- BaRuO4F (C2/m), Os substituting for Ru, 1 in 4: r2SCAN total magnetic moment per cell 4 μB, largest local spin magnetic moment μ_spin 0.554 μB